orthorhombic Pb2CaSrSe4 (space group Imma)
functional: MACE-MPA-0 (machine-learned potential)
volume: 30 Å³ per atom

Au2In (space group Pnma)
functional: PET-OMat-S (machine-learned potential)
bulk modulus: 68 GPa

tetragonal ordered Cs1.5Rb0.5O (space group P-4m2)
functional: LDA
volume: 27 Å³ per atom

SrCuO2 (space group Cmcm), +2% uniaxial strain along [010]
functional: PBEsol+DMFT
largest lasting moment of a d shell in the paramagnet: 0.932 μB
largest instantaneous moment of a d shell: 0.974 μB

cubic In2Er6N (space group Fm-3m), on the lattice of La6In2N
functional: r2SCAN
spin polarisation near the Fermi level: -73.62 %
largest spin moment on one atom: 2.578 μB

B20-type manganese monogermanide
functional: r2SCAN-L
net magnetic moment: 1.0 μB per atom
expt.: saturation moment per atom 0.95 μB (B20, in a saturating field, 5 K, approximate; field-induced technical saturation above about 13 T, helimagnet, magnetization curves)

monoclinic C8H4N2S2 (space group P2_1/c)
functional: rVV10
lowest optical phonon at the zone centre (negative if imaginary): 36.03 cm⁻¹

orthorhombic silver copper sulfide (space group Cmcm), -2% biaxial strain in the (001) plane
functional: PBEsol
energy relative to the unstrained cell: 8.077 meV/atom
mean in-plane stress, positive in tension: -3.694 GPa